Compound & Space group & System & Method & Remark & Surface energy [J/m2] & measured \\
\hline
(110) Al1 Sb1 surface & - & 4.4 Å film & RPBE & - & 0.37 & - \\
(001) B1 LaAs surface & - & 15.5 Å film & GGA-PBEsol & doubtful: it includes the strain energy of another functional's geometry & 0.66 & - \\
(101) beta-Sn surface & - & 22.7 Å film & PET-OMAD-S (machine-learned potential) & - & 0.47 & Sn (I41/amd): mean surface energy = 0.685 J/m² (solid-vapour, at the melting point) \\
(11$\bar{2}$0) ordered Cd$_{0.25}$Zn$_{0.75}$S surface & P3m1, no. 156 & 3.9 Å film & PET-OMat-S+D3(BJ) (machine-learned potential) & - & 0.50 & - \\
(110) Mo1 Nb1 surface & Pm$\bar{3}$m, no. 221 & 6.8 Å film & GGA-PBEsol & doubtful: it includes the strain energy of another functional's geometry & 2.98 & - \\
(100) Ir1 O2 surface & P4$_2$/mnm, no. 136 & 4.5 Å film & SevenNet-l3i5 (machine-learned potential) & - & 1.55 & - \\
(0001) Fe2 O3 surface & R$\bar{3}$c, no. 167 & 6.6 Å film & GGA-PBE & doubtful: it includes the strain energy of another functional's geometry & 1.10 & Fe2 O3 (haematite, R-3c): mean surface energy = 1.357 J/m² (surface free energy in vacuo) \\
(11$\bar{2}$0) Ca1 Cd2 P2 surface & P$\bar{3}$m1, no. 164 & 6.4 Å film & GGA-PBEsol & - & 0.88 & - \\
(001) O4 Se1 Zn1 surface & P2/c, no. 13 & 9.6 Å film & WC & doubtful: it includes the strain energy of another functional's geometry & 0.01 & - \\
(010) Co1 Fe1 surface & Cmmm, no. 65 & 10.1 Å film & PET-OMat-S (machine-learned potential) & - & 2.30 & - \\
BaMg2Sb2 & P-3m1 & (10-11) surface, 7.4 Å film & GGA-PBE & - & 0.63 & - \\
(11$\bar{2}$0) ordered Ta$_{0.5}$Nb$_{0.5}$C surface & R$\bar{3}$m, no. 166 & 6.3 Å film & PET-OMAD-S (machine-learned potential) & - & 3.36 & - \\